DFT results

When C30H18N6O4S12 (space group P-1) is calculated with r2SCAN+rVV10, the 2p-projected electron count per N site in the occupied bands is 3.1, the centre of gravity of the occupied N 2p states with respect to the top of the valence band is -6.19 eV, the 3p-projected electron count per S site in the occupied bands is 3.8 and the centre of gravity of the occupied S 3p states with respect to the top of the valence band is -4.71 eV.
When LaPd2In2 (space group P21/m) is calculated with r2SCAN, the λ_dip (reflectance) is 440 nm and the dip reflectivity R_dip is 38 %.
When IrPSe (space group P2_13) is calculated with r2SCAN shifted to the HSE06 gap, the direct optical absorption coefficient α at λ = 589 nm is 0.00 per μm and the ideal PCE at 0.5 μm absorber thickness (direct transitions only) is 6.5 %.
We ran r2SCAN on SrPdZn3 intermetallic (space group Cmcm) and found that its 450 nm reflectance is 70 %, its 550 nm reflectance is 76 %, its 633 nm reflectance is 77 % and its 650 nm reflectance is 77 %.
We ran r2SCAN+U on Cs2Mn(SeO4)2·6H2O (space group P2_1/c) and found that its conduction-band density-of-states effective mass is 0.39 m0, its CB effective density of states at room temperature is 6.2e+18 cm⁻³, its CB1–CB2 separation within the CBM spin channel is 0.53 eV, its energy separation to the opposite-spin conduction band minimum is 0.06 eV, its valence-band density-of-states effective mass is 11 m0 and its hole effective density of states (Nv) at room temperature is 8.8e+20 cm⁻³.
We ran r2SCAN+rVV10 on C7H5NOS (space group P-1) and found that its effective mass of holes at 5° to the bc-plane normal is 4.2 m0, its [011] hole mass is 9.8 m0 and its effective mass of holes at an angle of 24° to [01−1] is 23 m0.
We ran r2SCAN+rVV10 on Zr3Br2Cl4 (space group P3m1) and found that its conduction-band density-of-states effective mass is 2.5 m0, its CB effective density of states at room temperature is 1e+20 cm⁻³, its energy separation to the next conduction band is 0.03 eV, its hole effective mass is 0.68 m0, its valence-band density-of-states effective mass is 1.5 m0 and its hole effective density of states (Nv) at room temperature is 4.6e+19 cm⁻³.
We ran r2SCAN on the francium gallium germanide FrGaGe (space group P-6m2) and found that its DOS at the Fermi level (SOC included) is 0.02 per eV per atom.